Calculated properties

Compound, Case, Method, Remark, Result
MoOCl3(ads) → MoCl3(ads) + O(ads) on Mo(110) at a NH precoverage of 10.7 nm⁻², slab area 1.12 × 10⁻¹⁴ cm² per cell, optB88-vdW//rev-vdW-DF2, "the same calculation in rev-vdW-DF2 missed its lab check on clean surfaces' barriers; the layer rearranges into a higher form than its reference, and a lower one may exist; it may split as it lands; further bonds break past the saddle", transition-state energy relative to the adsorbed reactant 1.19 eV
dissociation of adsorbed SiH3N(CH3)2 into SiH2N(CH3)2* and H* on Si-terminated CoSi2(111) bearing 3.4 acetylacetonate per nm², "1.49 nm² cell, acac: acetylacetonate", optB88-vdW//rev-vdW-DF2, "the same calculation in rev-vdW-DF2 missed its lab check on clean surfaces' barriers; the surface itself rearranges; the layer rearranges into a lower form than its reference; an adsorbed state may be short-lived; it may split as it lands; the layer has a lower arrangement that the search missed; counts from the reactant's rearranged layer; the top may be too high, as its layer is in a higher form than the reactant's", transition-state energy relative to the adsorbed reactant 1.07 eV
the reaction Rh(acac)* → Rh* + acac* on Rh(100), acac: acetylacetonate, r²SCAN+rVV10//rev-vdW-DF2, "the same calculation in rev-vdW-DF2 missed its lab check; the barrier may be too low, as DFT didn't follow the whole path", transition-state energy relative to the adsorbed reactant 0.87 eV
reaction Ir(C2H4)2(acac)* → Ir(CH3C(O)CC(CH3)O)(C2H4)2* + H* on Ir(111) precovered with 5.6 NH per nm², "1.61 nm² cell, acac: acetylacetonate", rev-vdW-DF2, "this method missed its lab check on clean surfaces' barriers; the layer has a lower arrangement that the search missed; the layer rearranges into a higher form than its reference, and a lower one may exist; the search may have missed a lower arrangement of the layer", "transition-state energy relative to the adsorbed reactant 1.23 eV; energy of the activated complex relative to the reactant in the gas phase -0.12 eV; E_TS(covered) − E_TS(clean), both relative to the gas phase 1.69 eV"